formula & method & valence offset (film less substrate) [eV] & conduction offset (film less substrate) [eV] \\
\hline
Si(100)/BaO(100) interface, coincidence cell 2 & r²SCAN+rVV10 with HSE06 band edges & 1.40 & -0.714 \\
MgF2(100)/c-BN(110) interface & r²SCAN+rVV10 with HSE06 band edges & -5.41 & -1.57 \\
Ba2CaWO6(112)/BaSnO3(110) interface, coincidence cell 3 & r²SCAN+rVV10 with HSE06 band edges & -0.109 & 1.55 \\
BaZrN2(001)/Ge(110) interface, coincidence cell 2 & r²SCAN+rVV10 with HSE06 band edges & -0.509 & 0.803 \\
AlInN2(010) [wurtzite (10-10)]/BaNiO3(10-10) interface & r²SCAN+rVV10 with HSE06 band edges & 1.44 & 0.761 \\
NaI(110)/CuInSe2(101) interface & r²SCAN+rVV10 with HSE06 band edges & -1.50 & 2.23 \\
cubic PbTiO3(100)/MgF2(110) interface & r²SCAN+rVV10 with HSE06 band edges & 4.16 & -2.76 \\
Cu3NbSe4(100)/Cu2ZnSnS4(001) interface & r²SCAN+rVV10 with HSE06 band edges & -0.928 & -0.109 \\